PBEsol run on hexagonal Y₆GaSi₂ (P6̄2m) finished: shear modulus G = 31 GPa, tensile modulus = 81 GPa